Computed values

compound & case & theory & remark & result \\
\hline
rock-salt MgO with 4 Be for Mg in 16 formula units & one quasi-random cell, (111) film clamped to the lattice of NbN, space group P1, pseudocubic axes a ≤ b ≤ c, single domain at 0 K and fixed strain & r2SCAN+rVV10 with PBEsol's Born charges and ε∞ & not checked against measurements; the rock-salt cell is probably only metastable; the rock-salt cell is far from its ideal form; for one orientation of the dopants; r2SCAN+rVV10 misses the rise in permittivity seen in real (Be,Mg)O films & permittivity between fields of ±1 MV/cm (normal to the film) 11.4; polarization induced by 1 MV/cm (normal to the film) 0.92 μC/cm²; energy density stored at 1 MV/cm (normal to the film) 0.46 J/cm³ \\
TiO$_{2}$/SiO$_{2}$ superlattice (rutile phase, (110) stacking) & 1 and 3 cation planes in turn, stress-free, space group Pmc21, the ideal rutile cell's axes a ≤ b, single domain at 0 K and fixed strain & LDA & the same calculation in r2SCAN+rVV10 missed its lab check; undoped rutile TiO2 comes out much too soft & permittivity between fields of ±1 MV/cm (normal to the layers) 16.2; polarization induced by 1 MV/cm (normal to the layers) 1.34 μC/cm²; energy density stored at 1 MV/cm (normal to the layers) 0.67 J/cm³ \\
anatase TiO2 with 2 Y for Ti and 2 interstitial Li in 8 formula units & lowest arrangement found, stress-free, space group P-1, the ideal anatase cell's axes a ≤ b, single domain at 0 K and fixed strain & LDA & the same calculation in r2SCAN+rVV10 missed its lab check; the anatase cell is partly reconstructed & permittivity between fields of ±1 MV/cm (along a) 53.8; polarization induced by 1 MV/cm (along a) 4.67 μC/cm²; energy density stored at 1 MV/cm (along a) 2.33 J/cm³ \\
Te-substituted anatase TiO$_{2}$ (2 Te on Ti sites per 8 formula units) & disorder modeled by one quasirandom cell (P$\bar{1}$), optimized at zero stress, ideal anatase cell axes with b ≥ a, monodomain, 0 K, strain held constant & r2SCAN+rVV10 with PBEsol's Born charges and ε∞ & this method missed its lab check & permittivity between fields of ±1 MV/cm (along c) 49.1; polarization induced by 1 MV/cm (along c) 4.26 μC/cm²; energy density stored at 1 MV/cm (along c) 2.12 J/cm³ \\
rutile TiO2 with 1 Mg for Ti and 1 O vacancy in 8 formula units & lowest arrangement found, (110) film clamped to the lattice of RuO2, space group P1, the ideal rutile cell's axes a ≤ b, single domain at 0 K and fixed strain & LDA & the same calculation in r2SCAN+rVV10 missed its lab check; for one orientation of the dopants; the cell is polar, so this may be a frozen ferroelectric's response; undoped rutile TiO2 comes out much too soft & permittivity between fields of ±1 MV/cm (normal to the film) 81.4; polarization induced by 1 MV/cm (normal to the film, in the stiffer sense) 6.49 μC/cm²; energy density stored at 1 MV/cm (normal to the film, in the stiffer sense) 3.13 J/cm³ \\
anatase TiO$_{2}$ supercell of 16 formula units with 1 Ca and 2 Ta substituting for Ti & lowest-energy configuration found, relaxed to zero stress, space group P1, parent anatase axes with a ≤ b, single domain at 0 K and constant strain & PBEsol & the same calculation in r2SCAN+rVV10 missed its lab check; seems to include a switch that may be irreversible; the cell is polar, so this may be a frozen ferroelectric's response & permittivity between fields of ±1 MV/cm (along b) 86.8; polarization induced by 1 MV/cm (along b, in the stiffer sense) 5.37 μC/cm²; energy density stored at 1 MV/cm (along b, in the stiffer sense) 2.64 J/cm³; polarization induced by 1 MV/cm (along b, in the softer sense) 9.82 μC/cm²; energy density stored at 1 MV/cm (along b, in the softer sense) 2.92 J/cm³ \\
rutile-type TiO$_{2}$ with 1 substitutional Pb on the Ti sublattice and 1 vacancy on the O sublattice per 8-formula-unit cell & lowest-energy configuration found, relaxed at zero stress, space group Cm, ideal rutile axes a ≤ b, single domain, clamped, 0 K & r2SCAN+rVV10 with PBEsol's Born charges and ε∞ & this method missed its lab check; the rutile cell is partly reconstructed; the cell is polar, so this may be a frozen ferroelectric's response; undoped rutile TiO2 comes out much too soft & permittivity between fields of ±1 MV/cm (along c) 58.0; polarization induced by 1 MV/cm (along c, in the stiffer sense) 4.85 μC/cm²; energy density stored at 1 MV/cm (along c, in the stiffer sense) 2.36 J/cm³; polarization induced by 1 MV/cm (along c, in the softer sense) 5.25 μC/cm²; energy density stored at 1 MV/cm (along c, in the softer sense) 2.64 J/cm³ \\
rutile TiO2 with 2 Ga for Ti and 1 O vacancy in 12 formula units & lowest arrangement found, stress-free, space group Pmm2, the ideal rutile cell's axes a ≤ b, single domain at 0 K and fixed strain & PBEsol & the same calculation in r2SCAN+rVV10 missed its lab check; the cell is polar, so this may be a frozen ferroelectric's response; its symmetry isn't settled; undoped rutile TiO2 comes out much too soft & permittivity between fields of ±1 MV/cm (along c) 284; polarization induced by 1 MV/cm (along c) 25.02 μC/cm²; energy density stored at 1 MV/cm (along c) 7.02 J/cm³ \\
anatase-phase TiO$_{2}$ in which 1 Sc and 1 V replace Ti atoms in a cell of 16 formula units & lowest-energy configuration found, relaxed to zero stress, space group P1, parent anatase axes with a ≤ b, single domain at 0 K and constant strain & r2SCAN+rVV10 with PBEsol's Born charges and ε∞ & this method missed its lab check; the cell is polar, so this may be a frozen ferroelectric's response & permittivity between fields of ±1 MV/cm (along a) 58.1; polarization induced by 1 MV/cm (along a, in the stiffer sense) 5.05 μC/cm²; energy density stored at 1 MV/cm (along a, in the stiffer sense) 2.47 J/cm³; polarization induced by 1 MV/cm (along a, in the softer sense) 5.07 μC/cm²; energy density stored at 1 MV/cm (along a, in the softer sense) 2.49 J/cm³ \\
rutile-type TiO$_{2}$ with 1 substitutional Mg on the Ti sublattice and 1 vacancy on the O sublattice per 8-formula-unit cell & lowest-energy configuration found, relaxed at zero stress, space group Cm, ideal rutile axes a ≤ b, single domain, clamped, 0 K & LDA & the same calculation in r2SCAN+rVV10 missed its lab check; the cell is polar, so this may be a frozen ferroelectric's response; undoped rutile TiO2 comes out much too soft & permittivity between fields of ±1 MV/cm (along c) 82.2; polarization induced by 1 MV/cm (along c, in the stiffer sense) 7.15 μC/cm²; energy density stored at 1 MV/cm (along c, in the stiffer sense) 3.46 J/cm³; polarization induced by 1 MV/cm (along c, in the softer sense) 7.24 μC/cm²; energy density stored at 1 MV/cm (along c, in the softer sense) 3.53 J/cm³ \\
rutile TiO2 with 4 Ta for Ti and 1 Ti vacancy in 12 formula units & lowest arrangement found, stress-free, space group Pmmm, the ideal rutile cell's axes a ≤ b, single domain at 0 K and fixed strain & LDA & the same calculation in r2SCAN+rVV10 missed its lab check; the rutile cell can't hold a distortion that may lower it; functionals disagree on whether it's polar; undoped rutile TiO2 comes out much too soft & permittivity between fields of ±1 MV/cm (along c) 143; polarization induced by 1 MV/cm (along c) 12.62 μC/cm²; energy density stored at 1 MV/cm (along c) 5.19 J/cm³ \\
a (101) superlattice of rutile TiO2 and SnO2 & 1 and 1 cation planes in turn, stress-free, space group Pc, the ideal rutile cell's axes, single domain at 0 K and fixed strain & PBEsol & the same calculation in r2SCAN+rVV10 missed its lab check; the cell is polar, so this may be a frozen ferroelectric's response; undoped rutile TiO2 comes out much too soft & permittivity between fields of ±1 MV/cm (normal to the layers) 24.2; polarization induced by 1 MV/cm (normal to the layers) 2.06 μC/cm²; energy density stored at 1 MV/cm (normal to the layers) 1.03 J/cm³ \\
RP-type layered perovskite Sr$_{2}$TiO$_{4}$ & (001) film clamped to the lattice of LaNiO3, space group I4/mmm, the ideal Ruddlesden-Popper cell's axes a ≤ b, single domain at 0 K and fixed strain & LDA & the same calculation in r2SCAN+rVV10 missed its lab check & permittivity between fields of ±1 MV/cm (normal to the film) 21.5; polarization induced by 1 MV/cm (normal to the film) 1.82 μC/cm²; energy density stored at 1 MV/cm (normal to the film) 0.91 J/cm³ \\
rock-salt MgO supercell with 1 of its 16 Mg atoms replaced by Be & (111) film at -1% biaxial strain, space group Cm, pseudocubic axes a ≤ b ≤ c, single domain at 0 K and fixed strain & LDA & not checked against measurements; r2SCAN+rVV10 misses the rise in permittivity seen in real (Be,Mg)O films & permittivity between fields of ±1 MV/cm (normal to the film) 10.4; polarization induced by 1 MV/cm (normal to the film, in the stiffer sense) 0.83 μC/cm²; energy density stored at 1 MV/cm (normal to the film, in the stiffer sense) 0.41 J/cm³ \\
16-formula-unit anatase TiO$_{2}$ cell containing 1 Mg_Ti and 1 oxygen vacancy (V_O) & lowest arrangement found, stress-free, space group Pm, the ideal anatase cell's axes a ≤ b, single domain at 0 K and fixed strain & PBEsol & the same calculation in r2SCAN+rVV10 missed its lab check; the cell is polar, so this may be a frozen ferroelectric's response & permittivity between fields of ±1 MV/cm (along b) 61.2; polarization induced by 1 MV/cm (along b, in the stiffer sense) 5.26 μC/cm²; energy density stored at 1 MV/cm (along b, in the stiffer sense) 2.55 J/cm³; polarization induced by 1 MV/cm (along b, in the softer sense) 5.40 μC/cm²; energy density stored at 1 MV/cm (along b, in the softer sense) 2.65 J/cm³ \\
perovskite SrTiO$_{3}$:Y,Ta (1 Y_Ti + 1 Ta_Ti per 8 f.u.) & lowest-energy configuration found, zero stress, space group P1, pseudocubic axes a ≤ b ≤ c, single-domain response at 0 K and constant strain & PBEsol & the same calculation in r2SCAN+rVV10 missed its lab check; seems to include a switch that may be irreversible; the cell is polar, so this may be a frozen ferroelectric's response; omits the quantum motion that keeps real SrTiO3 non-polar & permittivity between fields of ±1 MV/cm (along b) 235; polarization induced by 1 MV/cm (along b, in the stiffer sense) 4.81 μC/cm²; energy density stored at 1 MV/cm (along b, in the stiffer sense) 2.24 J/cm³; polarization induced by 1 MV/cm (along b, in the softer sense) 36.66 μC/cm²; energy density stored at 1 MV/cm (along b, in the softer sense) 2.26 J/cm³ \\
rutile TiO2 & (101) film strained 25% of the way to the lattice of IrO2, space group P21/c, the ideal rutile cell's axes, single domain at 0 K and fixed strain & LDA & the same calculation in r2SCAN+rVV10 missed its lab check; undoped rutile TiO2 comes out much too soft & permittivity between fields of ±1 MV/cm (normal to the film) 234; polarization induced by 1 MV/cm (normal to the film) 20.63 μC/cm²; energy density stored at 1 MV/cm (normal to the film) 9.35 J/cm³ \\
rutile TiO2 with 2 Gd for Ti and 1 O vacancy in 8 formula units & lowest arrangement found, stress-free, space group Imm2, the ideal rutile cell's axes a ≤ b, single domain at 0 K and fixed strain & PBEsol & the same calculation in r2SCAN+rVV10 missed its lab check; its symmetry isn't settled; undoped rutile TiO2 comes out much too soft & permittivity between fields of ±1 MV/cm (along c) 52.9; polarization induced by 1 MV/cm (along c) 4.59 μC/cm²; energy density stored at 1 MV/cm (along c) 2.28 J/cm³ \\
perovskite NaTaO3 & stress-free, space group Pnma, pseudocubic axes a ≤ b ≤ c, single domain at 0 K and fixed strain & r2SCAN+rVV10 with PBEsol's Born charges and ε∞ & this method missed its lab check; the soft mode is very sensitive to the pseudopotentials & permittivity between fields of ±1 MV/cm (along b) 106; polarization induced by 1 MV/cm (along b) 9.31 μC/cm²; energy density stored at 1 MV/cm (along b) 4.30 J/cm³ \\
rutile TiO2 with 2 Al for Ti and 1 O vacancy in 16 formula units & lowest arrangement found, (001) film at -2% biaxial strain, space group Fmm2, the ideal rutile cell's axes a ≤ b, single domain at 0 K and fixed strain & LDA & the same calculation in r2SCAN+rVV10 missed its lab check; the rutile cell can't hold a distortion that may lower it; functionals disagree on whether it's polar; the cell is polar, so this may be a frozen ferroelectric's response; undoped rutile TiO2 comes out much too soft & permittivity between fields of ±1 MV/cm (normal to the film) 183; polarization induced by 1 MV/cm (normal to the film) 16.08 μC/cm²; energy density stored at 1 MV/cm (normal to the film) 6.86 J/cm³ \\
Zr-doped rutile TiO$_{2}$ (1 Zr replacing Ti in 8 formula units) & (110) thin film strained to match MoO$_{2}$ in plane, Cm phase, a ≤ b in the ideal rutile setting, single-domain state at 0 K, clamped (constant strain) & LDA & the same calculation in r2SCAN+rVV10 missed its lab check; for one orientation of the dopants; the cell is polar, so this may be a frozen ferroelectric's response; undoped rutile TiO2 comes out much too soft & permittivity between fields of ±1 MV/cm (normal to the film) 67.6; polarization induced by 1 MV/cm (normal to the film) 5.90 μC/cm²; energy density stored at 1 MV/cm (normal to the film) 2.91 J/cm³ \\
perovskite compound BaTiO$_{3}$ & (001) film at +1% biaxial strain, space group Amm2, pseudocubic axes a ≤ b, single domain at 0 K and fixed strain & PBEsol & the same calculation in r2SCAN+rVV10 missed its lab check; the cell is polar, so this may be a frozen ferroelectric's response & permittivity between fields of ±1 MV/cm (normal to the film) 181; polarization induced by 1 MV/cm (normal to the film) 15.95 μC/cm²; energy density stored at 1 MV/cm (normal to the film) 4.85 J/cm³ \\
Hf-doped rutile TiO$_{2}$ (1 Hf replacing Ti in 8 formula units) & (110) film clamped to the lattice of RuO2, space group P1, the ideal rutile cell's axes a ≤ b, single domain at 0 K and fixed strain & PBEsol & the same calculation in r2SCAN+rVV10 missed its lab check; functionals disagree on how polar it is; for one orientation of the dopants; seems to include a switch that may be irreversible; the cell is polar, so this may be a frozen ferroelectric's response; undoped rutile TiO2 comes out much too soft & permittivity between fields of ±1 MV/cm (normal to the film) 336; polarization induced by 1 MV/cm (normal to the film, in the stiffer sense) 24.79 μC/cm²; energy density stored at 1 MV/cm (normal to the film, in the stiffer sense) 7.74 J/cm³ \\
Ge-doped rutile TiO$_{2}$ (1 Ge replacing Ti in 8 formula units) & monodomain C2/m phase under (110) epitaxial strain of 0%, referred to ideal rutile axes a ≤ b, fixed-strain response at 0 K & r2SCAN+rVV10 with PBEsol's Born charges and ε∞ & this method missed its lab check; for one orientation of the dopants; seems to include a switch that may be irreversible; undoped rutile TiO2 comes out much too soft & permittivity between fields of ±1 MV/cm (normal to the film) 216; polarization induced by 1 MV/cm (normal to the film) 19.00 μC/cm²; energy density stored at 1 MV/cm (normal to the film) 8.83 J/cm³ \\
perovskite compound NdLuO$_{3}$ & fully relaxed Pnma, axes a$_{pc}$ ≤ b$_{pc}$ ≤ c$_{pc}$, single-domain response at 0 K and constant strain & LDA & not checked against measurements & permittivity between fields of ±1 MV/cm (along c) 26.7; polarization induced by 1 MV/cm (along c) 2.28 μC/cm²; energy density stored at 1 MV/cm (along c) 1.13 J/cm³ \\
Si-doped rutile TiO$_{2}$ (1 Si replacing Ti in 8 formula units) & (110) film at +2% biaxial strain, space group P1, the ideal rutile cell's axes a ≤ b, single domain at 0 K and fixed strain & PBEsol & the same calculation in r2SCAN+rVV10 missed its lab check; functionals disagree on how polar it is; for one orientation of the dopants; seems to include a switch that may be irreversible; the cell is polar, so this may be a frozen ferroelectric's response; undoped rutile TiO2 comes out much too soft & permittivity between fields of ±1 MV/cm (normal to the film) 218; polarization induced by 1 MV/cm (normal to the film, in the stiffer sense) 18.30 μC/cm²; energy density stored at 1 MV/cm (normal to the film, in the stiffer sense) 5.05 J/cm³ \\
Ruddlesden-Popper Sr$_{4}$Ti$_{3}$O$_{10}$ with 1 Al and 1 Nb substituting for Ti per 2 formula units & lowest arrangement found, stress-free, space group Cmmm, the ideal Ruddlesden-Popper cell's axes a ≤ b, single domain at 0 K and fixed strain & r2SCAN+rVV10 with PBEsol's Born charges and ε∞ & this method missed its lab check & permittivity between fields of ±1 MV/cm (along b) 74.5; polarization induced by 1 MV/cm (along b) 6.51 μC/cm²; energy density stored at 1 MV/cm (along b) 3.13 J/cm³ \\
perovskite CaHfO3 & (001) film at -1% biaxial strain, space group P21/m, pseudocubic axes a ≤ b, single domain at 0 K and fixed strain & PBEsol & not checked against measurements & permittivity between fields of ±1 MV/cm (normal to the film) 27.4; polarization induced by 1 MV/cm (normal to the film) 2.33 μC/cm²; energy density stored at 1 MV/cm (normal to the film) 1.16 J/cm³ \\
(111)-oriented SrTiO$_{3}$/SrZrO$_{3}$ perovskite superlattice & P21/c symmetry, 1/1 cation layers per period, zero-stress geometry, a ≤ b ≤ c in pseudocubic notation, single-domain state at constant strain and 0 K & LDA & the same calculation in r2SCAN+rVV10 missed its lab check; omits the quantum motion that keeps real SrTiO3 non-polar & permittivity between fields of ±1 MV/cm (normal to the layers) 56.8; polarization induced by 1 MV/cm (normal to the layers) 4.94 μC/cm²; energy density stored at 1 MV/cm (normal to the layers) 2.45 J/cm³ \\
rock-salt MgO & (111) film at -2% biaxial strain, space group R-3m, pseudocubic axes a ≤ b ≤ c, single domain at 0 K and fixed strain & LDA & not checked against measurements; r2SCAN+rVV10 misses the rise in permittivity seen in real (Be,Mg)O films & permittivity between fields of ±1 MV/cm (normal to the film) 8.66; polarization induced by 1 MV/cm (normal to the film) 0.68 μC/cm²; energy density stored at 1 MV/cm (normal to the film) 0.34 J/cm³ \\
perovskite compound SrTiO$_{3}$ & (110)-oriented film under -0.5% epitaxial strain, P1 symmetry, pseudocubic axes a ≤ b, monodomain at 0 K and fixed strain & PBEsol & the same calculation in r2SCAN+rVV10 missed its lab check; functionals disagree on whether it's polar; seems to include a switch that may be irreversible; the cell is polar, so this may be a frozen ferroelectric's response; its symmetry isn't settled; omits the quantum motion that keeps real SrTiO3 non-polar & permittivity between fields of ±1 MV/cm (normal to the film) 314; polarization induced by 1 MV/cm (normal to the film, in the stiffer sense) 25.50 μC/cm²; energy density stored at 1 MV/cm (normal to the film, in the stiffer sense) 5.84 J/cm³ \\
perovskite CaTiO$_{3}$:Sc,Ta (1 Sc_Ti + 1 Ta_Ti per 8 f.u.) & lowest-energy configuration found, zero stress, space group P1, pseudocubic axes a ≤ b ≤ c, single-domain response at 0 K and constant strain & LDA & the same calculation in r2SCAN+rVV10 missed its lab check; seems to include a switch that may be irreversible; the cell is polar, so this may be a frozen ferroelectric's response; r2SCAN+rVV10 overestimates undoped CaTiO3's permittivity & permittivity between fields of ±1 MV/cm (along b) 126; polarization induced by 1 MV/cm (along b, in the stiffer sense) 8.39 μC/cm²; energy density stored at 1 MV/cm (along b, in the stiffer sense) 3.53 J/cm³; polarization induced by 1 MV/cm (along b, in the softer sense) 13.75 μC/cm²; energy density stored at 1 MV/cm (along b, in the softer sense) 3.49 J/cm³ \\